Computed values

HSE gives BeCu2GeSe4 (No. 121) a calculated VBM–CBM gap of 0.71 eV.
r²SCAN gives Zr5TaNi6 (Amm2) a calculated VBM–CBM gap of 0.00 eV.
HSE predicts that TlCd2O5B (No. 10) has a calculated VBM–CBM gap of 1.79 eV.
an optimally tuned hybrid with spin-orbit coupling predicts that AcInO3 (Pnma) has a calculated VBM–CBM gap of 4.51 eV.